First-principles data

Within HSE06 on r²SCAN geometries, an In atom (with a share of the trapped electrons; neighbours O at 2.07, 2.13, 2.18 and 2.37 Å; nearest metal In at 2.88 Å; 2.19 Å from the defect) at an O vacancy holding one H (charge -1; as H on metal; the missing O was bonded to 4 In; nearest metals In at 2.0 Å, In at 2.1 Å, In at 2.2 Å, In at 2.8 Å and Ga at 3.3 Å) in amorphous In-Ga oxide (In:Ga = 1:2) (remark: such values missed their lab check, which had only other elements; a learned potential made the glass; metals trap two of the electrons, and in HSE06 such forms are almost never as stable as charge +1; the sign means little, as η is near 1) is found to have a QCC C_Q for In-115 of -263 MHz and a η (EFG) of 0.99.

An O atom (bonded to 3 In and 1 Ga; 3.93 Å from the defect) at an O vacancy holding one H (charge -1; as H on metal; the missing O was bonded to 3 In; nearest metals In at 1.7 Å, In at 1.9 Å, In at 2.4 Å, Ga at 3.4 Å and In at 3.4 Å) in amorphous InGaO_x (In/Ga = 1/1) was studied in HSE06 on r²SCAN geometries (remark: such values missed their lab check; a learned potential made the glass; metals trap two of the electrons, and in HSE06 such forms are almost never as stable as charge +1), where its ¹⁷O quadrupole coupling constant (C_Q) equals -3.75 MHz.

Within PBEsol, O at the asymmetric 60° grain boundary (-9 3 4)/(-5 -1 20) in C11b MoSi2 (lowest arrangement found, 3.32 solute atoms per nm²) (remark: not checked against measurements; the solute changed the boundary's structure; a lower structure may exist) is found to have an average segregation energy per solute atom relative to the most stable site in bulk MoSi2 (negative if bound) of -3.13 eV.

the reaction CH3CH(CH3)NC(CH3)NC(CH3)2O* → CH3CH(CH3)NC(CH3)N* + CH3C(CH3)O* on Cu(111) was studied in harmonic transition-state theory on r²SCAN+rVV10//rev-vdW-DF2 (remark: the same calculation in rev-vdW-DF2 missed its lab check on barriers), where its 200 °C forward rate constant, log10(k/s⁻¹) equals 5.2, its 300 °C forward rate constant, log10(k/s⁻¹) equals 6.6, its 400 °C forward rate constant, log10(k/s⁻¹) equals 7.7 and its log10 k_b (s⁻¹ per site, unit coverages) at 300 °C equals 6.4.

MoO(N(CH3)2) on Mo(321) was studied in optB88-vdW//rev-vdW-DF2 (remark: the same calculation in rev-vdW-DF2 missed its lab check), where its ΔE_f (vs. Mo(s), CH4(g), NH3(g), H2O(g), H2(g)) equals -1.14 eV.

Within LAK on r²SCAN geometries, an O atom (bonded to 1 Ga and 2 Zn at 1.80 to 1.92 Å) in a-InGaZnO4 cooled at a rate of 3 × 10¹² K/s (no defects, quench #2) (remark: such values missed their lab check; a learned potential made the glass) is found to have a ¹⁷O quadrupole coupling constant (C_Q) of 3.61 MHz.

An In atom (bonded to 6 O; 2.64 Å from the defect) at an O vacancy (charge 0; the missing O was bonded to 4 In; nearest metals In at 1.7 Å, In at 2.2 Å, In at 2.3 Å, In at 2.6 Å and Zn at 3.1 Å) in amorphous InZnO_x (In/Zn = 1/1) was studied in LAK on r²SCAN geometries (remark: such values missed their lab check, which had only other elements; a learned potential made the glass; includes a lasting rearrangement of the glass), where its QCC C_Q for In-115 equals -254 MHz.

the conversion of adsorbed Hf(NH)I3 to adsorbed Hf(HI)NI2 on the Hf/N-terminated HfN(100) surface was studied in r²SCAN+rVV10//rev-vdW-DF2 (remark: this method puts whole depositions too far uphill; the program warned about an electronic state), where its energy of reaction with all species adsorbed separately equals 3.26 eV.

Within r²SCAN+rVV10, COS adsorbed on bare anatase TiO2(101) (coverage 0.86 per nm², intact) is found to have a shortest O-Ti bond length between adsorbate and surface of 2.42 Å, a largest Δr(S–C) upon adsorption of -0.013 Å and a largest Δr(C–O) upon adsorption of 0.008 Å.

the dipolar dissociation (DD) channel e + Ta(CF3)F4 → F⁻ + [Ta(CF3)F3]⁺ + e (gas phase, rearranged cation) was studied in r²SCAN-D4//ωB97X-D3(BJ) (remark: not checked against measurements), where its reaction threshold energy from thermochemistry at 0 K equals 9.50 eV.

Within RPBE//r²SCAN+rVV10, the reaction 1/2 H2(g) → H(surface) on initially bare Al(110), after adsorbing 13.3 H per nm² (0.90 nm² cell) (remark: r2SCAN+rVV10 missed its lab check; a rebuilt layer, which a real surface needn't reach) is found to have a mean energy of reaction for building up this coverage from zero of 0.12 eV and a coverage-averaged reaction energy, 8.9 nm⁻² → this coverage of 0.13 eV.

Within r²SCAN+rVV10//rev-vdW-DF2, Rh(acac) adsorbed on Rh(111) (acac: acetylacetonate) (remark: the same calculation in rev-vdW-DF2 missed its lab check; the slab's lower magnetic state isn't used) is found to have a ΔE_f [Rh(s), CH4(g), H2O(g), H2(g) reference] of 5.96 eV.